Computed values

Formula	Space group	Functional	Signed inversion gap at the r2SCAN level (positive if normal, negative if inverted) [eV]
TlSe-type InGaSe2	I4/mcm	r2SCAN with spin-orbit coupling	1.38
cubic Li2AuSb	F-43m	r2SCAN with spin-orbit coupling	-0.73
rhombohedral GaSiTe	R-3m	r2SCAN with spin-orbit coupling	1.19
trigonal HgPb2P2	P-3m1	r2SCAN with spin-orbit coupling	1.15
hexagonal BaTlP	P63/mmc	r2SCAN with spin-orbit coupling	-1.07
rhombohedral Bi2Po2Se	R-3m	r2SCAN with spin-orbit coupling	-1.16
cubic Li2CaPb	Fm-3m	r2SCAN with spin-orbit coupling	-0.41
Sb2TeI	R-3m	r2SCAN with spin-orbit coupling	-0.24
trigonal Pt2Te3	P-3m1	r2SCAN with spin-orbit coupling	-0.01
orthorhombic SrMgSn	Pnma	r2SCAN with spin-orbit coupling	1.09
rhombohedral TlSbTe2 (thallium antimony telluride)	R-3m	r2SCAN with spin-orbit coupling	-0.05
hexagonal NaBaBi	P63/mmc	r2SCAN with spin-orbit coupling	-0.42
Tl2Sn2Te3	R-3m	r2SCAN with spin-orbit coupling	-0.03